First-principles data

With SevenNet-l3i5 (machine-learned potential), we obtain for Zr4As3O (Cmmm) a B0 of 123 GPa.
With PET-OMAD-S+D3(BJ) (machine-learned potential), we obtain for Cu2SnS2Se (Cmc21, No. 36) a B0 of 78 GPa.
Calculations on WNi7 (P-6m2, No. 187) with DFT (PBEsol) yield a B0 of 253 GPa.
Calculations on SeOF2 (seleninyl fluoride) (P21/m, No. 11) with DFT (LDA) (remark: doubtful: it relaxed to a cell whose proportions differ from the given one's by over 8%) yield a B0 of 24 GPa.